Computed values

crystal  symmetry  system  functional  remark  result
o-hafnium oxide  Pca2$_{1}$  Si–Y defect pair (Si$_{Hf}$–Y$_{Hf}$), charge 0, spin 1/2, about C1 symmetry, nucleus: Si with 4 O at 1.67 to 1.71 Å, part of the defect, 2.77 Å from the atom with the most spin  DD-PBE0 on HSE06 geometries  a lower, rearranged state exists; the electron may be partly the host's own; the isotropic part lacks core polarization  isotropic hyperfine constant a(²⁹Si) 2.18 MHz; ²⁹Si anisotropic HFCC A$_{aniso}$ (A∥ = A$_{iso}$ + 2A_aniso) -0.38 MHz
3C-SiC:Tl (F-43m, [Tl] = 3.0×10²¹ cm⁻³, 6.25% of C sites)  -  periodic dopants in charge state q = 0, undoped lattice parameters from r2SCAN, w/o SOC  r²SCAN  not checked against measurements; the conduction band edge is ill-defined  spin-down (minority) shift on doping of the lowest branch of the split conduction band edge -0.821 eV; share of the minority-spin CBM spectral weight carried by the lowest split level 28 %; shift of the second-lowest minority-spin CBM-derived level upon doping 0.431 eV; 2nd-lowest E$_{c}$ sublevel spectral weight (minority spin) 61 %
NO adsorbed on Ir(111) precovered with hexafluoroacetylacetonate at 1.9 per nm²  -  1.61 nm² cell, hfac: hexafluoroacetylacetonate  rev-vdW-DF2  this method missed its lab check on clean surfaces; the clean surface's cell may differ in width  change in adsorption energy relative to the clean surface (positive = weaker binding) 0.12 eV
H-terminated Si(100)-(2×1) (one H per dimer atom)  -  band of the rock of CH3 bonded to N (mixed with the antisymmetric deformation of CH3 bonded to N; the highest in wavenumber of 3 such; one mode per cell) at the reacting site after the step Si-H* + Mo(NtBu)2(NMe2)2 → Si-Mo(NtBu)2(NMe2)* + HNMe2, slab model with a cell area of 1.2 nm²  GGA-PBEsol  the product may have lower forms  harmonic vibrational frequency 1224 cm-1